BaPbZr₂O₆ (space group P4/mmm, #123) by GLLB-SC -> m_e* 0.79 m0
HfGa8 (space group I4/mmm) by AM05 (remark: doubtful: it includes the strain energy of another functional's geometry) -> enthalpy of formation -0.1 eV per atom
ordered Sr₀.₅Ca₀.₅O (space group R3̄m, #166), uniaxial strain ε = +2.4% along [0001] by PBEsol -> hole eff. mass (directional harmonic avg.) 0.860 m0
Ta₅CN₄ (space group R3̄m, #166), P = 3 GPa by SevenNet-l3i5 (machine-learned potential) -> V/N 11 Å³ per atom
Ca₂TiSnO₆ (space group P4/mmm, #123) by PBEsol (remark: doubtful) -> hole eff. mass (directional harmonic avg.) 1.136 m0
MgTiO₃ (space group Cm, #8) by LDA (remark: doubtful) -> hole eff. mass (directional harmonic avg.) 1.990 m0
Pb₂HfTiO₆ (space group I4mm, #107) by MACE-MPA-0 (machine-learned potential) -> V/N 14 Å³ per atom
ErYGaCd (space group F4̄3m, #216) by PET-OMat-S (machine-learned potential) -> bulk modulus B 61 GPa
TaSiCSn (space group Pmm2), -0.5% uniaxial strain along [001] by PBEsol -> computed energy band gap 0.0 eV
Mg2SSe (space group R3m) by r2SCAN -> hole eff. mass (directional harmonic avg.) 0.713 m0
FeMn₂SnO₆ (space group R3, #146) by MACE-MPA-0 (machine-learned potential) (remark: not the ground state) -> V/N 11 Å³ per atom
ordered Si₀.₅Ge₀.₅ (space group Cm, #8), uniaxial strain ε = -3% along [100] by PET-OMat-S (machine-learned potential) -> V/N 23 Å³ per atom